DFT results

Q: What does rev-vdW-DF2//r2SCAN+rVV10 give for the etch step (*Si)2(*SiF)SiF → the surface without it + SiF2(g) (SiF2 leaving, with its neighbour's F) on Si(100)-(2×1), with one F on each dimer atom (1.18 nm² cell) (remark: r2SCAN+rVV10 missed its lab check on barriers; for the first to leave a perfect terrace; other bonds change too; the products lie above the transition state; the saddle covers only part of the step)?
A: The overall barrier including desorption (largest rise from any state to a later one) is 4.13 eV.

Q: What does ωB97M-V//r2SCAN+rVV10 give for the etch step *OH + *OH → *O + H2O(g) (H2O forming from OH and a neighbouring OH; once the site has reacted with 2 HF) on clean amorphous HfO2 surface (1.19 nm² supercell) (remark: not checked against measurements; a better way to the gas may need less; one patch of a glass that a learned potential made; the initial surface may have a lower form)?
A: The overall barrier including desorption (largest rise from any state to a later one) is 2.15 eV.

Q: What does ωB97M-V//r2SCAN+rVV10 give for the etch step *AlCl + *OH + HCl(g) → *AlCl-Cl + H2O(g) (HCl turning OH into H2O) on chlorinated α-Al2O3(0001), with 5.1 terminal Cl and 5.1 bridging OH per nm² (1.37 nm² supercell) (remark: not checked against measurements; includes a rearrangement after desorption)?
A: The overall barrier including desorption (largest rise from any state to a later one) is 1.53 eV.

Q: What does r2SCAN+rVV10 on rescaled rev-vdW-DF2 geometries give for outward migration of carbon at the Co/Si-terminated (100) surface of CoSi (from the preferred subsurface site in the top 2.15 Å to the preferred adsorption site, at 1.3 C atoms per nm²) (remark: not checked against measurements; the slab may have a lower magnetic state)?
A: The overall energy barrier without zero-point correction is 0.00 eV.